First-principles data

Task: estimate the r2SCAN result for Ba on Zr's site in monoclinic ZrO2 [P21/c] (net spin 0 μB at charge 0 and 1 μB at charge -1) (remark: one charge is never the lowest (negative U); from an extrapolated curve; such values missed their lab check).
Answer: Franck–Condon shift d$_{FC}$ in charge state 0, from the geometry of charge state -1 2.13 eV, Huang–Rhys S of the final charge state 0 after a vertical transition at the geometry of charge state -1 47, Franck–Condon shift d$_{FC}$ in charge state -1, from the geometry of charge state 0 3.59 eV and Huang–Rhys S of the final charge state -1 after a vertical transition at the geometry of charge state 0 120